- Cu₄GaIn₃O₈ (No. 164): MACE-MPA-0 (machine-learned potential) formation energy -1.29 eV/atom